amorphous SiO2 with 4.1 F per nm², etch step (*O)SiF3 + HF(g) + H2O(g) → *OH + H2O(g) + SiF4(g) (HF breaking the last Si-O back bond, with H2O as the proton's relay; once the site has reacted with 1 HF), at the Si that starts bonded to F at 1.56, F at 1.57, F at 1.57 and O at 1.61 Å, whose 1.61 Å bond breaks, 1.45 nm² cell / r2SCAN+rVV10 (remark: this method missed its lab check on barriers; one patch of a glass that a learned potential made; one site of one small amorphous model; the saddle may be that of another motion; the surface is metastable, as it has a lower form) / activation barrier relative to the adsorbed reactants: 0.55 eV / transition-state energy relative to the separated reactants: -0.58 eV / reverse activation energy relative to the adsorbed products: 0.66 eV / overall energy barrier (largest increase from any state to a subsequent one, including desorption): 1.05 eV